Computed values

M06-SX run on Sr2ZnNBi (space group P2_1/m, no. 11) finished: calculated minimum vertical band gap = 0.753 eV